Calculated properties

| compound | space group | system | theory | remark | result |
|---|---|---|---|---|---|
| InGaZnO$_4$ (IGZO) | P2/m, #10 | antisite Ga on the In sublattice (Ga$_{\mathrm{In}}$), Ga and Zn ordered in rows, charge 0, on the In site with 6 O at 2.17 to 2.23 Å, atom: O with 2 Ga at 1.94 to 2.12 Å and 2 In at 2.22 Å, 2.1 Å from the defect | HSE06 ΔSCF on r²SCAN geometries | such values missed their lab check | core-level O 1s binding-energy shift (relative to the same site in the perfect crystal) -0.05 eV; core-level O 1s binding-energy shift (relative to the mean over O's sites in the perfect crystal) -0.14 eV |
| amorphous In-Ga-Zn oxide (In:Ga:Zn = 1:2:1) | - | O atom (neighbours Ga at 1.85 Å (which has 4 O), Ga at 1.85 Å (4 O), Ga at 2.04 Å (6 O); 2.68 Å from the defect) at an O vacancy (charge +2; the missing O was bonded to 2 In and 1 Ga; nearest metals In at 2.4 Å, Ga at 2.6 Å, Ga at 2.8 Å, In at 3.0 Å and Ga at 3.2 Å) | LAK ΔSCF on r²SCAN geometries | not checked against measurements; a learned potential made the glass; without the cell's charged background, about 0.2 eV higher per unit of positive charge | core-level O 1s binding-energy shift (relative to its element's mean in the defect-free film) 0.65 eV |
| (101) surface of α-cristobalite SiO$_2$ with a single-silanol density of 4.9 nm⁻² | - | O atom (in ClMoO2; bonded to Mo; accepting an H bond from O; one of 2 alike) of the adsorbed product of the step O-SiMe3* + MoO2Cl2 → O-MoO2Cl* + SiMe3Cl (earlier: SiMe3(NMe2) binds at O-H and loses NMe2 as HNMe2), at a coverage of 0.61/nm² | r²SCAN ΔSCF on r²SCAN+rVV10 geometries | not checked against measurements; the product may have lower forms | core-level O 1s binding-energy shift (relative to O bonded to Mo in gaseous MoO2Cl2) -1.17 eV; initial-state part of the O 1s shift (relative to O bonded to Mo in gaseous MoO2Cl2) -0.44 eV; final-state (screening) part of the O 1s shift (relative to O bonded to Mo in gaseous MoO2Cl2) -0.73 eV |
| o-phase Hf$_{0.5}$Zr$_{0.5}$O$_2$ MIM stack (TiN(111) electrodes, O excess of 5.6 atoms nm⁻²) | - | O atom (bonded to 2 Zr at 2.08 to 2.28 Å and 2 Hf at 2.16 to 2.21 Å; 2.4 Å from the defect's centre; 4.1 Å into the orthorhombic Hf0.5Zr0.5O2 from the electrode's outer plane that the polarization points away from) at an O vacancy (3.8 Å into the orthorhombic Hf0.5Zr0.5O2 from the electrode's outer plane that the polarization points away from) in a stack | LAK ΔSCF on r²SCAN geometries | atoms' shifts narrowly missed their lab check; one small model of the interface; the oxide has a head-to-head domain wall | core-level O 1s binding-energy shift (relative to the same atom without the defect) 0.07 eV |